| Crystal | Space group | System | Theory | Remark | Result |
|---|---|---|---|---|---|
| HfSnS2Se2 | Pm | La substituting for Hf, 1 in 4 | revTPSS | doubtful: it includes the strain energy of another functional's geometry | substitutional energy 0.2 eV |
| MgIn2Se4 | #166 | isolated sheet, 1 layer | vdW-DF-cx | - | calculated energy band gap 0.8 eV |
| Bi3SbTe6 | Pm | - | PBE+D3 | - | calculated energy band gap 0.2 eV |
| CoNi2 | P-3m1 | (0001) surface, 18.0 Å film | LDA | - | electron work function 5.3 eV |
| Y2GaSn2As | Amm2 | (010) surface, 8.8 Å film | GGA-PBEsol | - | electron work function 3.8 eV |
| BaSr2Ti2SnO9 | #156 | - | GGA-PBEsol | - | hole conductivity effective mass (directional harmonic mean) 1.083 m0 |
| Ge3SSeTe | P3m1 | (11-20) surface, 4.0 Å film | AM05 | - | E_vac − E_VBM 4.9 eV |
| ordered HgS0.5Se0.5 | #156 | Vac(S)⁰, 36-atom cell | GGA-PBE | - | mean outward relaxation of the nearest neighbours around the defect -0.097 angstrom; largest displacement of a host atom 2.074 angstrom |
| (10-10)-oriented Sc2YN3 surface | #164 | 11.3 Å film | GGA-PBEsol | - | electron affinity χ 3.1 eV |
| (11-20)-oriented PtSeTe surface | #156 | 7.8 Å film | GGA-PBE | - | surface energy γ 0.8 J/m^2 |
| ordered HfSi0.5Ge0.5O4 | #71 | - | SevenNet-l3i5 (machine-learned potential) | - | transverse sound velocity vt of the polycrystalline aggregate 3.919 km/s; Debye temperature from elastic wave velocities 588.8 K |
| NiSi2 | - | (111) film, about 12 Å thick, with Cu for the outermost Si | GGA-PBE | - | density of electronic states g(E) within roughly 0.2 eV on either side of the Fermi level 0.331 states/eV per atom |
| LiAg3Br4 | C2/m | - | GGA-PBE | - | compression modulus 34 GPa |
| ordered Ga0.2Al0.8P | #8 | Ge(Al) (site 1 of 2), 1 in 12 | SevenNet-0 (machine-learned potential) | - | substitutional energy 1.3 eV |
| (100)-oriented SrZnPF surface | #129 | 6.1 Å film | GGA-PBE | - | ⟨dNN⟩ 2.388 angstrom; distance between the top and bottom atomic planes of the slab 4.338 angstrom; minimum interatomic distance 2.312 angstrom |
| InAl5 | #12 | - | GGA-PBE | doubtful: the cells may differ in a second way, such as a distortion that only some of them made, so their differences needn't come from the stated change | unit-cell edge length a 5.199 angstrom; cell length b 8.825 angstrom; lattice constant c 5.093 angstrom |
| (11-20)-oriented TiWN2 surface | #187 | 5.7 Å film | MACE-MPA-0 (machine-learned potential) | - | surface energy γ 2.1 J/m^2 |
| Mg3Zn2O5 | C2/m | neutral O vacancy (next to 5 Mg and 1 Zn), 30-atom cell | GGA-PBEsol | - | mean outward relaxation of the nearest neighbours around the defect -0.019 angstrom; largest displacement of a host atom 0.466 angstrom |
| Zn6Te2SSe3 | #5 | - | PET-OMAD-S+D3(BJ) (machine-learned potential) | - | modulus of rigidity (Hill average) 26.74 GPa; VRH Young's modulus 70.44 GPa; maximum zone-centre vibrational frequency of the computational cell 310.3 cm^-1; formation energy referenced to the P-4m2 phases of Zn2SSe and Zn2TeSe 4.890 meV per atom; Poisson's ratio (Voigt–Reuss–Hill average) 0.317; polycrystalline P-wave velocity 4.232 km/s |
| (010)-oriented α-LiBO2 surface | - | 8.7 Å film | LAK | - | electron affinity χ 0.9 eV |
| TeSe | #123 | - | GGA-PBEsol | - | ρ_calc 6.394 g cm⁻³; ⟨dNN⟩ 2.869 angstrom; average distance from Te to its 6 nearest neighbors 2.999 angstrom; average distance from Se to its 6 nearest neighbors 2.999 angstrom |
| (001)-oriented WMo2 surface | #69 | 13.3 Å film | optB86b-vdW | doubtful: it includes the strain energy of another functional's geometry | surface energy γ 3.2 J/m^2 |
| CuAu-ordered GaP0.5As0.5 | - | - | PBE+D4 | - | V/N 21 Å³/atom |
| (110)-oriented ordered Ta0.5Nb0.5C surface | #123 | 8.9 Å film | GGA-PBEsol | - | electron work function 3.6 eV |
| (110)-oriented HfZrCN surface | #123 | 6.9 Å film | GGA-PBEsol | - | electron work function 3.0 eV |
| Ca3S2Se | P-6m2 | - | GGA-PBEsol | - | Debye temperature from elastic wave velocities 388.7 K |
| (110)-oriented rock salt TiN surface | - | 10.5 Å film | BLYP | doubtful: it includes the strain energy of another functional's geometry | surface energy γ 2.2 J/m^2 |
| ordered MgSe0.5Te0.5 | #31 | - | LDA | - | calculated energy band gap 1.8 eV |
| (100)-oriented ordered GaP0.6As0.4 surface | #119 | 7.9 Å film | GGA-PBE | - | E_vac − E_VBM 5.1 eV |
| Ti3In | - | film, in (0001) orientation,, about 7 Å thick, with Sn for the outermost In | GGA-PBE | - | calculated energy band gap 0.0 eV |
| (11-20)-oriented ordered Ga0.125Al0.875 surface | #166 | 5.5 Å film | r2SCAN+D3(BJ)-ATM | doubtful: it includes the strain energy of another functional's geometry | surface energy γ 1.1 J/m^2 |
| (100)-oriented ordered InAs0.8Sb0.2 surface | #119 | 8.8 Å film | PBE+D3 | doubtful: it includes the strain energy of another functional's geometry | surface energy γ 0.6 J/m^2 |